Simulation summary

Ti3S4Se2 (No. 156), lattice parameters set to Hf3S4Se2 values
functional: r²SCAN+D3(BJ)
wavenumber of the lowest-lying optical phonon at the Brillouin zone centre (negative if imaginary): -42.87 cm^-1

Zn3Ca2Se3TeS (No. 8)
functional: DFT (PBEsol)
ΔEf: -1.04 eV per atom

Sr4SSe3 (Cmmm)
functional: r2SCAN meta-GGA
theoretical density: 4.281 g/cc
mean nearest-neighbour distance: 3.091 angstrom
unit-cell edge length a: 8.793 angstrom
b: 12.43 angstrom
unit-cell edge length c: 4.395 angstrom
average Sr-site bond length (6 nearest neighbors): 3.109 angstrom

strontium hafnate (SrHfO3) (No. 63), +2% (001) biaxial strain
functional: HSE06 hybrid DFT
theoretical Eg: 5.61 eV
expt.: unstrained SrHfO3 (cubic perovskite, Pm-3m): band gap = 6.1 eV

Mo6Ta (No. 166), -2% (0001) biaxial strain
functional: HSE06 hybrid DFT
volume per atom: 15.4 Å³/atom

K3RbCdAs2 (R3m)
functional: MN15-L
reciprocal of the direction-averaged inverse hole effective mass: 1.855 mₑ

HfScN2 (No. 194)
functional: HISS
volume per atom: 11.4 Å³/atom

Ga2InNi3Fe3Nb3 (No. 44)
functional: HSE06 hybrid DFT
theoretical Eg: 0.00 eV

CoAl7 (Fm-3m)
functional: PET-OMat-S (machine-learned potential)
volume per atom: 15.0 Å³/atom

Ba4Hf3TiO12 (Amm2)
functional: MACE-MPA-0 (machine-learned potential)
volume per atom: 14.6 Å³/atom

SbNO (No. 9), +1% (001) biaxial strain
functional: DFT (PBEsol)
volume per atom: 20.4 Å³/atom

Cd5STe4 (No. 119)
functional: LAK
ΔEf: -0.66 eV per atom